First-principles data

SrHf3N4 (R-3m), (01-18) surface | r²SCAN | surface energy: 1.26 J/m²